First-principles data

When NiKCs3O4 [Cm] is calculated with PBEsol, the total magnetic moment per atom is 0.2 μB per atom.
When Ni3PtCo2 (010) [Amm2] (5.1 Å film) is calculated with optPBE-vdW, the total magnetic moment per atom is 1.0 μB per atom.
When Ni2Pd4Fe3 [C2/m] is calculated with PBEsol, the total magnetic moment per atom is 1.3 μB per atom.
When MnSmSi [P4/nmm] is calculated with PBEsol, the total magnetic moment per atom is 2.6 μB per atom.
When V2MgSe4 (010) [C2/m] (5.1 Å film) is calculated with r2SCAN, the total magnetic moment per atom is 0.2 μB per atom.
We ran r2SCAN on lacunar spinel V4GeSe8 [F-43m] and found that its total magnetic moment per atom is 0.3 μB per atom.
When the (100) surface of Mn4GaAl5 [C2/m] (5.9 Å film) is calculated with r2SCAN, the total magnetic moment per atom is 1.5 μB per atom.
When Co2CaP2 (100) [P4/nmm] (3.8 Å film) is calculated with PBEsol+SOC, the total magnetic moment per atom is 0.2 μB per atom.
We ran PBEsol on PtGdP (11-20) [P-6m2] (6.2 Å film) and found that its total magnetic moment per atom is 2.3 μB per atom.
We ran r2SCAN on NiPt5Fe6 (001) [Immm] (16.9 Å film) and found that its total magnetic moment per atom is 1.8 μB per atom.
When CoIr3 (11-20) [R-3m] (6.7 Å film) is calculated with BEEF-vdW, the total magnetic moment per atom is 0.5 μB per atom.
We ran PBEsol on Mn2PbO6 [P-31m] (remark: not the ground state) and found that its total magnetic moment per atom is 0.6 μB per atom.
When PdCoPt6Fe8 [P-1] is calculated with r2SCAN+rVV10, the total magnetic moment per atom is 1.9 μB per atom.
We ran PBEsol+SOC on CeAgGe [P63mc] and found that its total magnetic moment per atom is 0.3 μB per atom.
We ran PBEsol on a film, in (100) orientation, of Ru2YGeSi (about 8 Å thick, with Fe for the outermost Ru) and found that its total magnetic moment per atom is 0.4 μB per atom.
When Ni2Co2CeLa3N2 [Fmmm] is calculated with r2SCAN, the total magnetic moment per atom is 0.3 μB per atom.
We ran TM on Co2ErSi2 [I4/mmm] and found that its total magnetic moment per atom is 0.5 μB per atom.
We ran r2SCAN+SOC on Ruddlesden–Popper TiPrNaO4 (100) (3.7 Å film) and found that its total magnetic moment per atom is 0.3 μB per atom.
When the (110) surface of TiNb2Mn3 [P4/mmm] (8.5 Å film) is calculated with r2SCAN (remark: doubtful), the total magnetic moment per atom is 0.5 μB per atom.
We ran PBEsol on PdNiCs2C4N4Br2 [I4/mmm] and found that its total magnetic moment per atom is 0.1 μB per atom.
When ZnMn2Zr3 (110) [P4/mmm] (4.5 Å film) is calculated with PBEsol, the total magnetic moment per atom is 0.4 μB per atom.
When CoFe5Mn2 [I4mm] is calculated with r2SCAN, the total magnetic moment per atom is 2.8 μB per atom.
We ran PBEsol on Ni3In [P63/mmc] and found that its total magnetic moment per atom is 0.1 μB per atom.
We ran LDA on VTaSi [P-62m] and found that its total magnetic moment per atom is 0.1 μB per atom.
We ran vdW-DF-C09 on Fe3Si (0001) [P6_3/mmc] (6.1 Å film) and found that its total magnetic moment per atom is 1.4 μB per atom.
When AlMn (101) [P4/mmm] (12.8 Å film) is calculated with rVV10, the total magnetic moment per atom is 1.2 μB per atom.
We ran HISS on MnSrCs2Br6 (10-10) [P-3m1] (6.7 Å film) and found that its total magnetic moment per atom is 0.5 μB per atom.
We ran BEEF-vdW on the (10-10) surface of Co5Ni [P-62m] (7.4 Å film) and found that its total magnetic moment per atom is 1.6 μB per atom.
When the (001) surface of YFe4Sn6 [I-42m] (9.4 Å film) is calculated with PBEsol, the total magnetic moment per atom is 0.6 μB per atom.
When MnRaSbF (100) [P4/nmm] (6.7 Å film) is calculated with HSE03 (remark: not the ground state), the total magnetic moment per atom is 1.1 μB per atom.
When a 2D sheet of PuOI [P4/nmm] (2 layers) is calculated with HSE12s, the total magnetic moment per atom is 1.7 μB per atom.
We ran PBEsol on Ni3PtPdCo3 [Fmmm] and found that its total magnetic moment per atom is 1.0 μB per atom.